First-principles data

[HSE06] Hf3TaAl2C2 (P3m1), neutral C interstitial, 32-atom cell, from the pure elements (remark: doubtful: it includes the strain energy of another functional's geometry): formation energy E_f = 1.35 eV
[PET-MAD-S 1.6 (machine-learned potential)] Pb2HgO2Cl2 (110) surface (C2/m), t_film = 3.7 Å: γ_surf = 0.26 J/m^2
[LDA] Ti3Mo2Al (P4/mmm): D(E) averaged from about 0.2 eV below to about 0.2 eV above E_F = 1.018 states/eV per atom
[r2SCAN+D3(BJ)] InAl2B2As5 (R3m), (11-20) surface, 5.7 Å film: computed bandgap energy = 0.39 eV
[r²SCAN] In2F3 (010) surface (C2/m), t_film = 4.3 Å: γ_surf = 0.31 J/m^2
[MS-PBEl] Co2AgAl3 (110) surface (P4/mmm), t_film = 4.0 Å (remark: doubtful): workfunction = 4.52 eV
[r2SCAN+D3(BJ)] TeSe2 (C2), free-standing 2D crystal, layer count 1: IP = 5.66 eV
[vdW-DF2] Co3Pd3Ni (R3m): D(E) averaged from about 0.2 eV below to about 0.2 eV above E_F = 1.249 states/eV per atom, near-E_F spin polarization = -70.51 %, maximum atom-resolved spin moment = 1.775 μB
[SOGGA] Sr2Zn6Ga3, (10-10) film, about 13 Å thick (on the ordered crystal's own axes): D(E) averaged from about 0.2 eV below to about 0.2 eV above E_F = 0.425 states/eV per atom
[PBEsol] PbB2O3F2 (P31m): electron effective mass m* = 0.96 m₀
[vdW-DF] CoTeBr (Pmmn), sheet, 1 layer: D(E) averaged from about 0.2 eV below to about 0.2 eV above E_F = 0.444 states/eV per atom, maximum atom-resolved spin moment = 0.000 μB
[HISS] AmOBr (americium oxybromide) (P4/nmm), neutral copper interstitial, 24-site supercell: total magnetization of the cell = 49 μB, maximum atom-resolved spin moment = 5.442 μB
[PBEsol] MgPd5Te (P4/mmm), chlorine replacing tellurium, 1 of 4 replaced: D(E) averaged from about 0.4 eV below to about 0.4 eV above E_F = 0.379 states/eV per atom
[HSE06] TaNb3Mo (P-1), (010) surface, 10.3 Å film: workfunction = 3.69 eV
[PET-OMat-S (machine-learned potential)] CuGaOS (001) surface (P21/c), t_film = 5.9 Å: γ_surf = 0.54 J/m^2
[HSE12s] TiRh3 (Pm-3m), Au substituting for Rh, 1 in 24: D(E) averaged from about 0.4 eV below to about 0.4 eV above E_F = 0.519 states/eV per atom
[MACE-MPA-0 (machine-learned potential)] Ti2AgCu3 (P3m1): second-order elastic constant C44 = 29.01 GPa, ν (Hill average) = 0.417
[PBEsol] Lu4PdAuCu2 (Pm): K_0 = 93 GPa
[WC] Mg3RhGa2 (Immm) (remark: doubtful: it includes the strain energy of another functional's geometry): formation energy from the elements = -0.34 eV/atom
[LDA] TiMnFePt (110) surface (F-43m), t_film = 8.5 Å (remark: doubtful: it includes the strain energy of another functional's geometry): γ_surf = 2.39 J/m^2
[HSE06] Zr4InSiC2 (P-6m2), neutral carbon interstitial, 32-site supercell: D(E) averaged from about 0.4 eV below to about 0.4 eV above E_F = 0.280 states/eV per atom
[HSE06] PtPd3 (I4/mmm): D(E) averaged from about 0.2 eV below to about 0.2 eV above E_F = 1.368 states/eV per atom, average band velocity magnitude at E_F = 3.484 10⁵ m/s
[r²SCAN] MgPd4Sn2 (R-3m), Ni substituting for Pd (5-fold site), 1 in 16: D(E) averaged from about 0.4 eV below to about 0.4 eV above E_F = 0.461 states/eV per atom
[r2SCAN-L] HfMoSb (I4/mmm), neutral molybdenum-on-hafnium antisite defect, 30-atom supercell, referenced to the pure elements (remark: doubtful: it includes the strain energy of another functional's geometry): formation energy E_f = 1.98 eV